{"formula": "InS (indium monosulfide)", "sg": "P63/mmc, no. 194", "xc": "r2SCAN+rVV10", "indium electric field gradient (V_zz) [×10²¹ V/m²]": -11.5, "η of the EFG at In": 0.00, "absolute value of the nuclear quadrupole coupling constant of indium [MHz]": 214, "highest pure quadrupole resonance frequency of indium [MHz]": 35.7, "sulfur electric field gradient (V_zz) [×10²¹ V/m²]": -4.45, "η of the EFG at S": 0.00}
{"formula": "Ag1 Ba1 F7 Zr1", "sg": "Pnma, no. 62", "xc": "r2SCAN+SOC", "SOC-induced valence-band spin splitting [meV]": 0.00, "linear spin-splitting coefficient for holes [eV Å]": 0.00, "spin splitting Δ_CB [meV]": 0.00, "spin-splitting parameter α of the conduction band [eV Å]": 0.00}
{"formula": "Pd8 Sb1 Si2", "sg": "C2/m, no. 12", "xc": "DFT (r2SCAN)", "bulk resistivity times mean free path along the axis where the product is largest [×10⁻¹⁶ Ω m²]": 16.2}
{"formula": "As3 Sr3 Zn1", "sg": "Cmce, no. 64", "xc": "r2SCAN+rVV10", "average Bader volume of Sr [Å3]": 20.4, "average Bader volume of Zn [Å3]": 14.5, "average Bader volume of As [Å3]": 40.2}